DFT results

SrBiCuS₂Te [Cmcm]
functional: DFT-PBEsol
E_f: -0.8 eV/atom

BaMgPF [P4/nmm]
functional: PET-MAD-S 1.6 (machine-learned potential)
E_f: -2.3 eV/atom